According to r2SCAN+SOC, TaNbC2(11-20) [No. 160] (slab thickness = 4.6 Å) has a mean density of states in a window of roughly ±0.2 eV centred on E_F of 0.478 states/eV per atom.

According to DFT (PBEsol), RbKAg2Te2(11-20) [No. 164] (slab thickness = 7.1 Å) has a surface formation energy of 0.4 J m⁻².